DFT results

Compound, Symmetry, Method, "Theoretical direct gap E_g,dir [eV]"
K₂PtO₂, "Cmc2₁, no. 36", DFT-PBEsol, 1.795
KRbPdO₂, "C2/m, no. 12", DFT-HSE06, 3.448